Simulation summary

DFT-PBEsol gives RbCdInCl₆ (P312) a lowest optical-branch frequency at the BZ center (negative for an imaginary mode) of 46.10 cm⁻¹, an average ε∞ of 2.831, a polarization-averaged long-wavelength refractive index of 1.683 and a birefringence Δn (ne − no) of -0.125. DFT-PBEsol gives KHgF (P4/nmm) a lowest optical-branch frequency at the BZ center (negative for an imaginary mode) of 20.44 cm⁻¹, an average ε∞ of 6.181 and a polarization-averaged long-wavelength refractive index of 2.486. DFT-PBEsol gives TiAg3 (P63/mmc) a lowest optical-branch frequency at the BZ center (negative for an imaginary mode) of 70.97 cm⁻¹. DFT-PBEsol predicts that LaRhGe (P-6m2) has a lowest optical-branch frequency at the BZ center (negative for an imaginary mode) of 92.21 cm⁻¹. MACE-MPA-0 (machine-learned potential) predicts that Sc2BaSnO6 (R3) has a lowest optical-branch frequency at the BZ center (negative for an imaginary mode) of 92.99 cm⁻¹. DFT-r2SCAN predicts that YAg₂Zn₂ (I4/mmm) (ε_biax = +2.4% in the (110) plane) has a lowest optical-branch frequency at the BZ center (negative for an imaginary mode) of 84.93 cm⁻¹. DFT-r2SCAN predicts that VRuPtAu (Pmmm) (-3% biaxial strain in the (100) plane) (remark: doubtful) has a lowest optical-branch frequency at the BZ center (negative for an imaginary mode) of 96.21 cm⁻¹. PET-OMat-S (machine-learned potential) predicts that Ti₃Pt₂NiGa₃ (P6̄2m) has a lowest optical-branch frequency at the BZ center (negative for an imaginary mode) of 87.50 cm⁻¹. SevenNet-l3i5 (machine-learned potential) gives RbMg₄SbBi₂ (P4/mmm) a lowest optical-branch frequency at the BZ center (negative for an imaginary mode) of 27.17 cm⁻¹. N12 gives Ga₂InAsSb₂ (Imm2) (uniaxial strain ∥ [001]: +4.5%, transverse dimensions constant) a lowest optical-branch frequency at the BZ center (negative for an imaginary mode) of 49.64 cm⁻¹. DFT (LDA) gives Sr₂ZnTe₂F₂ (P4̄m2) a lowest optical-branch frequency at the BZ center (negative for an imaginary mode) of 67.09 cm⁻¹. DFT (LDA) predicts that Sb₂Se₂Te (R3̄m) (strained +3% in shear between [112̄0] and [0001]) has a lowest optical-branch frequency at the BZ center (negative for an imaginary mode) of 56.21 cm⁻¹. DFT-HSE06 predicts that manganese(II) hexafluorotitanate (MnTiF₆) (Fm3̄m) (uniaxial [111] strain of +2%) (remark: doubtful: two programs disagree under PBEsol) has a lowest optical-branch frequency at the BZ center (negative for an imaginary mode) of 13.72 cm⁻¹. DFT-PBEsol predicts that scandium sesquisulfide (Sc₂S₃) (Immm) (lattice fixed to that of Sc₂Se₃) has a lowest optical-branch frequency at the BZ center (negative for an imaginary mode) of 90.61 cm⁻¹. DFT-HSE06 gives CdZn₄SSe₄ (I4̄m2) a lowest optical-branch frequency at the BZ center (negative for an imaginary mode) of 43.61 cm⁻¹. DFT-PBEsol predicts that ε-FeSi-type nickel monosilicide (uniaxial [001] strain of +1.2%) has a lowest optical-branch frequency at the BZ center (negative for an imaginary mode) of 105.7 cm⁻¹. MACE-MPA-0+D3(BJ) (machine-learned potential) predicts that arsenic(III) fluoride (AsF₃) (Ama2) (remark: doubtful: it relaxed to a cell whose proportions differ from the given one's by over 8%) has a lowest optical-branch frequency at the BZ center (negative for an imaginary mode) of 48.35 cm⁻¹. DFT-PBEsol predicts that Y2IrPdC (P4/mmm) has a lowest optical-branch frequency at the BZ center (negative for an imaginary mode) of 28.06 cm⁻¹. DFT-PBEsol predicts that NiMoO₃ (R3̄) (ε_biax = +2% in the (0001) plane) has a lowest optical-branch frequency at the BZ center (negative for an imaginary mode) of -122.0 cm⁻¹. DFT-HSE06 predicts that CaPtLi2 (P4/mmm) has a lowest optical-branch frequency at the BZ center (negative for an imaginary mode) of -68.99 cm⁻¹. DFT-r2SCAN predicts that RbLi₂SbBr₆ (R3̄) (ε_biax = -0.8% in the (0001) plane) has a lowest optical-branch frequency at the BZ center (negative for an imaginary mode) of 40.03 cm⁻¹. DFT-PBEsol predicts that ScYAl2N4 (P2/m) has a lowest optical-branch frequency at the BZ center (negative for an imaginary mode) of 120.9 cm⁻¹. When AlN (P63mc) is measured, the thermal conductivity is 170 W/(m K) (manufacturer's data). When AlN (phase not stated) is measured, the thermal conductivity is 185 W/(m K) (ceramic, sintered with 5% YF3, yttrium aluminate second phase). When AlN (wurtzite, P63mc) is measured, the thermal conductivity is 2.85 W/(cm K) (300 K, highest measured value). DFT-PBEsol predicts that aluminium nitride (AlN) (P4₂/mnm) has a lowest optical-branch frequency at the BZ center (negative for an imaginary mode) of 142.6 cm⁻¹, a mean phonon thermal conductivity κph at a temperature of 300 K of 214.9 W m-1 K-1, a lattice thermal conductivity perpendicular to the c axis at 300 K of 185.1 W m-1 K-1, a κL along the c axis at 300 K of 274.6 W m-1 K-1 and an isotropic average of the lattice thermal conductivity tensor at 300 K in the absence of isotopic disorder of 215.2 W m-1 K-1. PET-MAD-S 1.6 (machine-learned potential) gives SrMgGa₄ (P6/mmm) a lowest optical-branch frequency at the BZ center (negative for an imaginary mode) of 65.35 cm⁻¹. PET-OMAD-S+D3(BJ) (machine-learned potential) gives LiCdP (R3̄m) a lowest optical-branch frequency at the BZ center (negative for an imaginary mode) of 59.35 cm⁻¹, a mean phonon thermal conductivity κph at a temperature of 300 K of 3.963 W m-1 K-1, a lattice thermal conductivity perpendicular to the c axis at 300 K of 4.606 W m-1 K-1, a κL along the c axis at 300 K of 2.678 W m-1 K-1 and an isotropic average of the lattice thermal conductivity tensor at 300 K in the absence of isotopic disorder of 4.037 W m-1 K-1. r²SCAN+rVV10 gives ZrMoSe3Te (P3m1) (+1.5% shear strain between [1-100] and [0001]) a lowest optical-branch frequency at the BZ center (negative for an imaginary mode) of 20.75 cm⁻¹. DFT-r2SCAN gives MgCd₃S₄ (P3m1) a lowest optical-branch frequency at the BZ center (negative for an imaginary mode) of 35.75 cm⁻¹, an average ε∞ of 4.931 and a polarization-averaged long-wavelength refractive index of 2.220. Stillinger-Weber (force field) gives Cd₃HgS₂Te₂ (R3m) a lowest optical-branch frequency at the BZ center (negative for an imaginary mode) of 37.69 cm⁻¹. SevenNet-l3i5 (machine-learned potential) gives HfPdNiAl (F4̄3m) a lowest optical-branch frequency at the BZ center (negative for an imaginary mode) of 31.83 cm⁻¹. vdW-DF2 gives CeNI (P4/nmm) a lowest optical-branch frequency at the BZ center (negative for an imaginary mode) of 48.36 cm⁻¹. DFT-r2SCAN gives BaSrSc₄S₄Se₄ (C222) (pressure: 4 GPa) a lowest optical-branch frequency at the BZ center (negative for an imaginary mode) of -64.62 cm⁻¹. DFT-PBEsol gives MgTiZn₆ (P4/mmm) a lowest optical-branch frequency at the BZ center (negative for an imaginary mode) of 90.22 cm⁻¹, a basal-plane ρe-ph at 300 K of 23.41 micro-ohm cm, a ρph(300 K) along c of 21.95 micro-ohm cm, an electron-phonon coupling strength λ of 0.527 and an electronic mean free path ℓ at 300 K of 4.763 nm.